TPSS run on Zn4S2SeTe (space group Pmm2, No. 25), ε_biax = -3% in the (010) plane, all other strains zero finished: CBM effective mass = 0.15 m0
PBE+D3(BJ) run on Al4TeSeS2 (space group P3m1) finished: CBM effective mass = 0.47 m0
DFT (PBE) run on wurtzite magnesium telluride (space group P6_3mc, No. 186), (0001) plane strained biaxially by -1% finished: CBM effective mass = 0.17 m0
DFT (PBEsol) run on ZnSc2SiO6 (space group P2_1/c, No. 14), strained +0.75% in shear between [100] and [010] finished: CBM effective mass = 2.09 m0
DFT (PBE) run on SnAl2O5 (space group Pnma, No. 62) finished: CBM effective mass = 0.36 m0
GLLB-SC run on InSbSe2Te, 2D form finished: CBM effective mass = 0.27 m0
rev-vdW-DF2 run on ordered W0.75Mo0.25Te2 (space group P-6m2, No. 187), (0001) plane strained biaxially by -1.5% finished: CBM effective mass = 0.42 m0
DFT (PBE) run on ordered PbS0.5Se0.5 (space group R3m, No. 160) finished: CBM effective mass = 0.50 m0